Compound  Symmetry  System  Theory  Remark  Isotropic ²⁷Al hyperfine coupling a [MHz]  Axial ²⁷Al hyperfine coupling b (A∥ = a + 2b) [MHz]
wurtzite aluminum nitride  P6_3mc, No. 186  nearest-neighbor Be_Al–Zr_Al pair, charge +1, spin 1/2, about C1 symmetry, nucleus: Al with 4 N at 1.87 to 1.89 Å, 1.88 Å from the atom with the most spin  PBEsol on HSE06 geometries  the isotropic part lacks core polarization  -21.4  0.89
corundum (alumina)  -  nearest-neighbor Cl_O–Ge_Al pair, charge +1, spin 1/2, about C1 symmetry, nucleus: Al with 5 O at 1.77 to 2.02 Å and 1 Cl at 2.12 Å, 4.07 Å from the atom with the most spin  PBEsol on HSE06 geometries  this charge is never the stable one; the isotropic part lacks core polarization  6.23  0.56